r2SCAN run on O interstitial near the amorphous Al₂O₃/amorphous SiO₂ interface, 5.5 Å from interface 1 in a-SiO₂, bonded to 2 Si for q = +1 and to 2 Si for q = -2 (remark: one site in one model; one charge is only metastable; the defect moves or rebonds away from this site; not converged with the cell's size; the same calculation in HSE06 missed its lab check) finished: (+1/0) charge transition level above the VBM of amorphous Al₂O₃ = -0.43 eV